First-principles data

[DFT-PBEsol] amorphous SiO2 with 4.1 OH per nm², band of the rock of CH3 bonded to C (mixed with the C-C stretch of CH3 bonded to C; 2 modes per cell) at the reacting site before the step O-H* + O-Ru(EtCp)* → (O)2Ru* + EtCpH (earlier: Ru(EtCp)(dmpd) binds at O-H and loses dmpd as Hdmpd; dmpd = 2,4-dimethylpentadienyl), 1.5 nm² cell (remark: not checked against measurements; one small patch, and a learned potential made the glass; rough, from few k-points): IR intensity per cell summed over both in-plane directions = 4.7 km/mol